DFT results

Compound  Case  Functional  Remark  Result
MoGe2  (001) film, about 12 Å thick, with Si for the outermost Ge  PBE  -  electronic density of states near the Fermi level (within about 0.2 eV) 0.529 states/eV per atom
B1 LaSb (001)  16.4-Å-thick slab  PBE  doubtful  electronic density of states near the Fermi level (within about 0.2 eV) 0.105 states/eV per atom
W  (110) film, about 11 Å thick, with Ag for the outermost W  PBEsol  -  electronic density of states near the Fermi level (within about 0.2 eV) 0.669 states/eV per atom
face-centered cubic Pd  -  PBE  -  electronic density of states near the Fermi level (within about 0.2 eV) 2.243 states/eV per atom; average Fermi velocity 2.767 10⁵ m/s